Calculated properties

## Nb4InSnC2 (#187)
DFT (r2SCAN) results
In-site V_zz: -21.2 ×10²¹ V/m²
In-site field-gradient asymmetry parameter: 0.00
In quadrupolar coupling magnitude: 395 MHz
highest zero-field quadrupole resonance frequency of the In nuclei: 65.8 MHz
Sn-site V_zz: -25.4 ×10²¹ V/m²
Sn-site field-gradient asymmetry parameter: 0.00

## GaSn4Se6 (#9)
r²SCAN+rVV10 results
d_NN(Ga–Se): 2.37 Å
d_NN(Sn–Se): 2.64 Å

## CsRb2TaPo4 (I-42m)
hybrid DFT (HSE06) results
calculated E_g: 1.70 eV

## CaIrSiO6 (#163)
DFT (r2SCAN) results
Bader partial charge averaged over Ca sites: 1.68 e
Bader partial charge averaged over Ir sites: 2.26 e
Bader partial charge averaged over Si sites: 3.31 e
Bader partial charge averaged over O sites: -1.21 e

## CsZnAuS2 (#67)
r²SCAN+rVV10 results
V/N: 25.6 Å^3/atom

## Ni2PdCu3 (#166)
DFT (r2SCAN) results
D(E_F): 0.69 per eV per atom

## FeNiIr2 (I-4m2)
DFT (r2SCAN) results
imaginary dielectric function ε_2 (interband only) at 0.5 eV: 110
imaginary dielectric function ε_2 (interband only) at 0.75 eV: 71
imaginary dielectric function ε_2 (interband only) at 1 eV: 56
imaginary dielectric function ε_2 (interband only) at 1.25 eV: 52
imaginary dielectric function ε_2 (interband only) at 1.5 eV: 46
imaginary dielectric function ε_2 (interband only) at 2 eV: 46

## GdSc(BO3)2 (#148)
DFT (r2SCAN) results
Gd-site V_zz: -10.2 ×10²¹ V/m²
Gd-site field-gradient asymmetry parameter: 0.00
Gd quadrupolar coupling magnitude: 313 MHz
highest zero-field quadrupole resonance frequency of the Gd nuclei: 156 MHz
Sc-site V_zz: -1.56 ×10²¹ V/m²
Sc-site field-gradient asymmetry parameter: 0.00

## Ta2NbGa (#123)
DFT (r2SCAN) results
volume-normalized absorption cross section of a small nanosphere in water (400–700 nm): 11 μm²/μm³
volume-normalized absorption cross section of a small nanosphere in water (700–1350 nm): 3.5 μm²/μm³

## Eu2Cu(SO4)2(TeO3)2 (#2)
r²SCAN+U results
magnetization: 0.52 T

## CaZrBi (#129)
r²SCAN+rVV10 results
D(E_F): 0.27 per eV per atom

## C22H30MgN4O12 (#2)
r²SCAN+rVV10 results
occupation n_2p per O atom: 4.9
DOS-weighted average of E − E_VBM over occupied O 2p states: -3.54 eV

## Ti2CrCoRh2Al2 (#115)
DFT (r2SCAN) results
magnetization: 0.11 T
degree of spin polarisation at the Fermi energy: -97 %

## LaY2Bi3 (#164)
r²SCAN+rVV10 results
mean La Bader volume: 24.6 Å³
mean Y Bader volume: 17.7 Å³
mean Bi Bader volume: 45.6 Å³

## Li3Y3ZrSe8 (#166)
r²SCAN + SOC results
valence-band spin splitting Δ_v: 0.00 meV
valence-band spin-splitting coefficient α: 0.00 eV Å
spin-orbit-induced spin splitting in the conduction band: 0.00 meV
k-linear conduction-band spin-splitting coefficient: 0.00 eV Å

## C20H20CoN6O10 (#2)
r²SCAN+rVV10 results
formation energy per atom: -0.31 eV per atom

## LiCa2LaSe4 (#10)
r²SCAN+rVV10 results
electron effective mass: 0.48 m_0

## GaTi2S4 (#227)
DFT (r2SCAN) results
occupation n_4s per Ga atom: 1.0
mean energy of the filled gallium 4s states measured from the Fermi level: -9.41 eV
occupation n_4p per Ga atom: 1.6
occupation n_3d per Ti atom: 2.8
mean energy of the filled titanium 3d states measured from the Fermi level: -2.66 eV
occupation n_3p per S atom: 4.7

## NiSbP (#14)
DFT (r2SCAN) results
resistivity–mean free path product along the worst axis: 24.4 ×10⁻¹⁶ Ω m²

## Ra3Si4P6 (#11)
r²SCAN+rVV10 results
occupation n_3p per Si atom: 2.5
occupation n_3p per P atom: 4.2
DOS-weighted average of E − E_VBM over occupied P 3p states: -2.39 eV

## YMgAl4 (#164)
DFT (r2SCAN) results
Y-site V_zz: 1.28 ×10²¹ V/m²
Y-site field-gradient asymmetry parameter: 0.00
Mg-site V_zz: -0.80 ×10²¹ V/m²
Mg-site field-gradient asymmetry parameter: 0.00
Mg quadrupolar coupling magnitude: 3.86 MHz
highest zero-field quadrupole resonance frequency of the Mg nuclei: 1.16 MHz

## SrMgAmRuO6 (Pc)
DFT (r2SCAN) results
energy above the convex hull: 20 meV per atom
E_coh: 5.45 eV per atom
calculated density: 7.63 g/cm3
ΔH_f (incl. SOC): -2.552 eV per atom

## SrCdF4 (#88)
DFT (r2SCAN) results
Bader partial charge averaged over Sr sites: 1.72 e
Bader partial charge averaged over Cd sites: 1.53 e
Bader partial charge averaged over F sites: -0.81 e

## Ta3Nb2W3 (#71)
DFT (r2SCAN) results
mean Ta Bader volume: 16.0 Å³
mean Nb Bader volume: 15.4 Å³
mean W Bader volume: 19.3 Å³